| formula | symmetry | functional | result |
|---|---|---|---|
| orthorhombic Si3S4 | P212121 | DFT-r2SCAN | net spin moment 0.0 μ_B/atom |
| MnMo2O4 | Ima2 | DFT-HSE06 | calculated Eg 2.7 eV |
| monoclinic AgNi3As3 | C2/m | r²SCAN+rVV10 | formation energy from the elements -0.2 eV/atom |
| tetragonal VBO4 | I-4 | DFT-HSE06 | net spin moment 0.0 μ_B/atom |